Simulation summary

Crystal & Symmetry & System & Theory & Remark & Result \\
\hline
θ-CuAl$_{2}$ with P substituted on Al sites at the (112)[1$\bar{1}$0] symmetric tilt grain boundary & - & one solute atom per 0.83 nm² & RPBE & not checked against measurements & minimum segregation energy over all sites, relative to a substitutional site in bulk CuAl$_{2}$ (negative if bound) -0.25 eV \\
zinc-blende AlP & F-43m & Y on Al's site, neutral & PBEsol (partly with r2SCAN force constants) + T-matrix and Boltzmann transport & the same calculation in r2SCAN missed its lab check; from a small supercell, whose images affect the defect strongly & 300 K lattice thermal conductivity at a defect density of 1E17 cm-3 82.0 W m-1 K-1; phonon heat conductivity for 1 × 10¹⁸ defects per cubic centimetre at room temperature 78.1 W m-1 K-1; lattice heat conductivity for 1 × 10¹⁹ defects per cubic centimeter at room temperature 63.2 W m-1 K-1; lattice thermal conductivity (LTC) with 1 × 10^20 defects/cm^3 at room temperature 35.9 W m-1 K-1; 300 K lattice thermal conductivity at a defect density of 1E21 cm-3 13.3 W m-1 K-1 \\
4H-SiC & - & Mn$_{Si}$, on the hexagonal site of Si, net spin 2 μB at charge +1 and 3 μB at charge 0 & DD-r2SCAN + one-dimensional multiphonon theory with HSE06 coupling & other routes probably dominate; such values missed their lab check badly, and real capture can be far faster & direct multiphonon hole capture cross-section at room temperature, charge state 0 3.7e-21 cm² \\
SiF adsorbate on Mo(111) & - & - & RPBE//rev-vdW-DF2 & the same calculation in rev-vdW-DF2 missed its lab check; some starts fell apart, so it may be short-lived & formation energy (gas-phase references: HF, SiH$_{4}$, H$_{2}$) -2.49 eV \\